## NiTiS3 in C2/m
r²SCAN results
net magnetization: 0.00 μ_B/atom